Formula; Symmetry; Theory; Magnetization M [μB per atom]
BaIrO6Pt; P312, trigonal; HSE; 0.3